{"formula": "wurtzite GaN", "sg": "P63mc", "case": "Cd on Ga's site next to P on N's site, charge 0, spin 1/2, about Cs symmetry, nucleus: Cd with 3 N at 2.12 to 2.13 Å and 1 P at 2.42 Å, part of the defect, 2.42 Å from the atom with the most spin", "xc": "PBEsol on HSE06 geometries", "remark": "the isotropic part lacks core polarization", "¹¹¹Cd isotropic hyperfine coupling constant [MHz]": 138, "axial hyperfine parameter b of ¹¹¹Cd (defined by A∥ = a + 2b) [MHz]": -68.3}